Calculated properties

Compound  Symmetry  System  Theory  Remark  Result
AlN(10-10) with one OH on each surface Al atom and one H on each surface N atom  -  F atom (in F5W; bonded to W; one of 5 alike) of the adsorbed product of the step O-H* + WF6 → O-WF5* + HF, adsorption density 1.08 nm⁻²  r²SCAN on r²SCAN+rVV10 geometries  the surface is metastable, as it has a lower form; the product may have lower forms  Bader effective charge of fluorine in the ground state -0.62 e; q_Bader(F) with the core hole (hole charge included) 0.04 e; screening electrons gained by the adsorbate with the core hole (Bader count, which overstates charge transfer) 0.17; spread of the F 1s initial-state shifts across like atoms (highest minus lowest) 0.78 eV
amorphous SiO2 with 4.1 F per nm²  -  ligand transfer F* + HCOOH → HCOO* + HF, which hands HCOO to a top Si atom (originally bonded to 3 O and 1 F), 1.45 nm² cell  r²SCAN+rVV10  one patch of a glass that a learned potential made; the surface is metastable, as it has a lower form  interatomic O-Si distance in the activated complex (bond made by the reaction) 1.74 Å; interatomic H-F distance in the activated complex (bond made by the reaction) 1.18 Å; interatomic H-O distance in the activated complex (bond cleaved by the reaction) 1.16 Å; interatomic F-Si distance in the activated complex (bond cleaved by the reaction) 1.99 Å; lower-bound estimate of the imaginary harmonic frequency at the transition state 233 1/cm
bilayer of GaSe-type GaInS2 (S-Ga-In-S from the bottom) in AbbA CbbC stacking  -  stacking sequence read from the bottom up, capital letters denote anions  HSE06-D3(BJ) on r²SCAN+rVV10 geometries  not checked against measurements  potential step ΔV (upper minus lower vacuum) -836.8 mV
rhenium interstitial in amorphous Pd80Si20  -  relaxation started from the biggest holes in the network, averaged over sites  RPBE on r²SCAN geometries  the same calculation in r2SCAN missed its lab check; a learned potential made the glass; single hops understate the barrier to diffusion  lowest single-hop migration barrier 0.89 eV
gas-phase dissociative electron attachment e⁻ + Y(allyl)3 → Y(allyl)2⁻ + allyl  -  -  r²SCAN-D4//ωB97X-D3(BJ)  not checked against measurements; a ground state's spin is unsure  thermodynamic threshold energy at 0 K 2.37 eV
NH2/NH3-terminated GaN(0001) (3:1, one ligand on every top Ga) after HF adsorption at 1.0 nm⁻²  -  lateral cell area of 1.05 nm²  rev-vdW-DF2//r²SCAN+rVV10  the polar slab has an unscreened field  vacuum potential energy step change from the unmodified surface, relative to the deep-slab potential -0.14 eV
the reaction Co(Cp)* → Co(cyclo[CCHCHCHCH])* + H* on Co/Si-terminated CoSi2(110)  -  -  harmonic transition-state theory on r²SCAN+rVV10//rev-vdW-DF2  the same calculation in rev-vdW-DF2 missed its lab check on barriers  log10 k_fwd (s⁻¹) at 200 °C 4.1; log10 k_fwd (s⁻¹) at 300 °C 5.8; log10 k_fwd (s⁻¹) at 400 °C 7.0; log10(k_rev/s⁻¹) at 300 °C, per site at unit coverages 6.0
GaAs(100)-(2×2), ending in As-S pairs  -  recoil ejection of AsS from the surface, kick along the outward normal to the group AsS as a whole with ligands that it shared with its neighbours, which has 2 As-Ga and 2 S-Ga bonds to the surface and whose As is outermost, 1.28 nm² cell at 0 K  r²SCAN+rVV10 on r²SCAN geometries  not checked against measurements  frozen-fragment dissociation energy for loss of neutral AsS 7.39 eV
gaseous HCHO  -  name: formaldehyde  binary-encounter-Bethe (BEB) theory on G0W0 levels//ωB97X-D3(BJ)  not checked against measurements  position of the maximum in the electron ionisation cross-section 88 eV
GaF3(01-12) at its sixfold site  -  reaction Ga(HCOO)* + F* + HCOOH(g) → Ga(HCOO)2* + HF(g) at a top Ga atom (originally bonded to 6 F), 2.01 nm² cell  ωB97M-V//r²SCAN+rVV10  not checked against measurements; a state may be metastable  energy of reaction for ligand uptake -0.45 eV
rutile-structured SnO2 (110) surface without adsorbates  -  etch step PF3(g) → F (on 1 Sn) + PF2 (on 1 O and 1 Sn) (PF3 breaking its P-F bond), periodic slab with a lateral area of 1.29 nm²  r²SCAN+rVV10  sensitive to the slab's thickness  ΔE_ZPE, adsorbed reactant to TS -0.01 eV; zero-point energy correction to the TS energy with respect to the isolated reactants 0.00 eV; vibrational zero-point correction to ΔE_ads of the unreacted molecule 0.02 eV; ΔZPE of reaction, from isolated reactants to product 0.02 eV
MoSi2(112) surface reaction SiH3CH3* → SiH2CH3* + H* (tetragonal structure, Si-terminated slab, 16.9 at./nm² of preadsorbed Si)  -  simulation cell of 1.24 nm² in the surface plane  harmonic transition-state theory on optB88-vdW//rev-vdW-DF2  the same calculation in rev-vdW-DF2 missed its lab check on clean surfaces' barriers; the layer has a lower arrangement that the search missed; the surface itself rearranges; counts from the reactant's rearranged layer  log10 of the probability of reaction per surface impingement from the gas at 300 °C -2.1
Ru at the Σ9 (114)[1-10] symmetric tilt grain boundary in fcc Cu  -  replacing Cu, 0.92 solute atoms per nm²  LAK + Landauer transport  the same calculation in r2SCAN missed its lab check on pure metals' clean boundaries; a lower structure may exist; may not be converged  RA_doped − RA_clean 0.129 fΩ m²; specific resistance (resistance × area) 0.251 fΩ m²; mean probability of electron backscattering at the interface 22.1 %; G/A (Landauer) 0.8800 ×10¹⁵ S/m²
hydroxylated monoclinic ZrO2(-111), with 4.5 bridging OH per nm²  -  C atom (bonded to 3 H and C) of intact adsorbed BuSH, coverage 0.75 per nm²  r²SCAN+rVV10  at best metastable, as a reacted form is lower; a bond of the surface opens  length of the C–H bond 1.09 Å; bonded C–C distance 1.52 Å; height along the surface normal, measured from the adsorbate-free slab's topmost heavy atom 2.3 Å
diamond cubic Si  Fd-3m  Sn on Si's site next to interstitial Co, charge +1, spin 1, about C2v symmetry, nucleus: Si with 4 Si at 2.35 to 2.39 Å and 1 Co at 2.40 Å, 2.4 Å from the atom with the most spin, mean of 2 alike  HSE06  the isotropic part lacks core polarization  ²⁹Si A-tensor principal component of least magnitude -3.47 MHz; ²⁹Si A-tensor principal component of second-largest magnitude -6.55 MHz; largest-magnitude principal component of A(²⁹Si) -7.26 MHz
the reaction N2O* → NO* + N* on Ru(0001) precovered with 3.1 Me-amd per nm²  -  1.59 nm² cell, Me-amd: N,N'-dimethylacetamidinate  harmonic transition-state theory on RPBE//rev-vdW-DF2  the layer rearranges into a higher form than its reference, and a lower one may exist  log10(k_rev/s⁻¹) at 300 °C, per site at unit coverages -6.1
RuSi  Pm-3m  in biaxial tension in (111), equal strains in the plane, free along its normal  r²SCAN  -  relative volume change at 0.8% biaxial strain 0.6 %; relative volume change at 2% biaxial strain 1.8 %; relative volume change at 4% biaxial strain 4.3 %
rutile GeO2  -  manganese incorporated on the germanium sublattice, charge -1, spin 2, about D2h symmetry, nucleus: O with 2 Ge at 1.85 to 1.87 Å and 1 Mn at 1.92 Å, 1.92 Å from the atom with the most spin, mean of 4 alike  HSE06  -  isotropic ¹⁷O hyperfine constant A_iso -1.13 MHz; A_dip(¹⁷O) (A∥ = A_iso + 2A_dip) -1.17 MHz; ¹⁷O NQCC 7.21 MHz; EFG asymmetry parameter η 0.52; spin-up minus spin-down electron count in the atom's Voronoi cell 0.017 electrons; p-orbital spin population in the atom's PAW sphere -0.004 electrons
loss of one H atom from adsorbed NH3 to the Rh(111) surface, leaving NH2* and H*, at a PF3 precoverage of 3.0 per nm²  -  simulation cell of 1.01 nm² in the surface plane  harmonic transition-state theory on r²SCAN+rVV10//rev-vdW-DF2  the same calculation in rev-vdW-DF2 missed its lab check on clean surfaces' barriers; the slab's lower magnetic state isn't used  log10 k_fwd (s⁻¹) at 200 °C -1.2; log10 k_fwd (s⁻¹) at 300 °C 1.2; log10 k_fwd (s⁻¹) at 400 °C 2.8; log10(k_rev/s⁻¹) at 300 °C, per site at unit coverages 2.0
bilayer of WSiGeN4 (N-Si-N-W-N-Ge-N from the bottom) on WSiGeN4 (N-Ge-N-W-N-Si-N from the bottom) in AbBcBbA AbBcBbA stacking  -  stacking sequence read from the bottom up, capital letters denote anions  LDA  not checked against measurements  relative stacking energy (reference: AbBcBbA BcCaCcB) 47.96 meV per unit cell; interlayer gap Δz between the interfacial atomic planes 3.662 Å
gas-phase dissociative ionization e⁻ + W(CO)5(thf) → W(CO)4(thf)⁺ + CO + 2 e⁻  -  thf: tetrahydrofuran  PBE0-D3(BJ)//ωB97X-D3(BJ)  not checked against measurements  thermodynamic threshold energy at 0 K 8.87 eV
reaction MoH2Cp2* → MoH2(cyclo[CCHCHCHCH])(Cp)* + H* on Mo/N-terminated β-Mo2N(001)  -  -  harmonic transition-state theory on RPBE//rev-vdW-DF2  an adsorbate's ring lies on the surface, and has nearly left its metal; it probably has a faster way to split  log10 k_fwd (s⁻¹) at 200 °C 7.0; log10 k_fwd (s⁻¹) at 300 °C 7.9; log10 k_fwd (s⁻¹) at 400 °C 8.6; log10(k_rev/s⁻¹) at 300 °C, per site at unit coverages 4.8
charge-compensated Al/Sc co-doped polar orthorhombic HfO2 (Pca2_1) with Al on 3.12% and Sc on 3.12% of cation sites and vacancies on 1.56% of O sites  -  cell and ions relaxed to zero stress, single Hf30AlScO63 SQS cell, single-domain state, 1 along the long axis, 3 along P measured from the fluorite phase  r²SCAN+rVV10  not checked against measurements  elastic stiffness constant C44 94 GPa; elastic stiffness constant C55 86 GPa; elastic stiffness constant C66 130 GPa
first transition state in the aqueous cleavage of the Si-O bond of Si-OH at a corner of the cage Si4O6, whose other corners bear H (a cluster model of SiO2) by water (helped by H3PO4)  -  3 further explicit waters, etchant at 1 mol/L, associative path; at this point: Si-O forms  B3LYP-D4/C-PCM  -  distance between the central Si and the leaving O 1.605 Å; imaginary-mode frequency ν_i (magnitude) 99 1/cm; length of the partially formed Si-O bond 2.397 Å; entering group–reaction centre–leaving group angle 82 degrees
cubic BN  -  silicon incorporated on the boron sublattice next to silicon incorporated on the boron sublattice, ground-state configuration in each charge state  DD-r²SCAN  the pair may not be bound; not checked against measurements  relaxation volume in charge state +2 with the Fermi level at the valence band maximum 13.8 Å^3; charge-state +2 relaxation volume, Fermi level pinned to the conduction band edge 15.0 Å^3; min. slope of formation energy vs. (001) biaxial tensile strain across orientational variants of the defect, q = +2, E_F = VBM -557 meV/%; (dE_f/dε_∥)_max over orientations, (001) biaxial strain, tension positive, q = +2, E_F = E_VBM -553 meV/%; strain sensitivity of the defect formation energy under [110] uniaxial tensile stress, signed minimum over orientations (q = +2, Fermi level at VBM) -281 meV/%; max. dE_f/dε over orientations (uniaxial stress ∥ [110], tensile ε > 0, q = +2, E_F = E_VBM) -277 meV/%
gas-phase reaction of AlH(CH3)2 with (CH3)2NNH2 to form Al(CH3N(CH3)NH)(CH3)2 by proton transfer and H2 elimination  -  -  transition-state theory with Eckart tunneling on CCSD(T)//ωB97X-D3(BJ)  the same calculation in ωB97M-V missed its lab check on rates  log10 k at 100 °C (high-pressure limit, k in cm³ molecule⁻¹ s⁻¹) -15.8; log10 k at 200 °C (high-pressure limit, k in cm³ molecule⁻¹ s⁻¹) -15.7; log10 k at 300 °C (high-pressure limit, k in cm³ molecule⁻¹ s⁻¹) -15.5; log10 k at 400 °C (high-pressure limit, k in cm³ molecule⁻¹ s⁻¹) -15.4
the product complex of the gas-phase abstraction SiH3N(CH3)2 + O → SiH3N(CH2)(CH3) + OH  -  triplet  ωB97M-V//ωB97X-D3(BJ)  not checked against measurements  H − H(separated reactants) at 298 K -66.4 kJ mol⁻¹
the gas-phase abstraction Rh(EtCp)(CO)2 + CH3 → Rh(cyclo[C(CHCH3)CHCHCHCH])(CO)2 + CH4  -  -  ωB97M-V//ωB97X-D3(BJ)  -  Eckart tunneling correction factor for the highest transition state at 100 °C 6.1; Eckart tunneling correction factor for the highest transition state at 200 °C 2.9; Eckart tunneling correction factor for the highest transition state at 300 °C 2; Eckart tunneling correction factor for the highest transition state at 400 °C 1.7
ZrSiO4  I4_1/amd  oxygen divacancy, charge +1, spin 1/2, about C2v symmetry, nucleus: Zr with 7 O at 2.05 to 2.25 Å, 3.7 Å from the atom with the most spin, mean of 2 alike  r²SCAN on HSE06 geometries  not checked against measurements  C_Q(⁹¹Zr) -50.5 MHz
HfSi2  Cmcm  C49 structure with c < a < b, stretched along [100], all other stresses fully relaxed  RPBE  the same calculation in r2SCAN missed its lab check; in r2SCAN an instability sets in before the peak  ideal tensile strength (ITS, first local maximum in true stress) 20.9 GPa
single Be impurity atom in fluorosilicate glass (FSG) (SiOF) with 7% F  -  defect charge +1, energetically preferred site of each cell, arithmetic mean over cells  r²SCAN  the glass is a bond-switching model  Bader charge on the Be atom 1.77 e; total spin magnetic moment 1 μB
the reaction TiBr4* → TiBr3* + Br* on Si-terminated C54-TiSi2(111) precovered with 17.6 H per nm²  -  1.36 nm² cell  r²SCAN+rVV10//rev-vdW-DF2  the same calculation in rev-vdW-DF2 missed its lab check on clean surfaces' barriers; the layer has a lower arrangement that the search missed; the surface itself rearranges; the search may have missed a lower arrangement of the layer; may include a further rebuilding of the surface; it binds differently on the clean surface  transition-state energy relative to that on the clean surface, both referenced to the gas phase 0.90 eV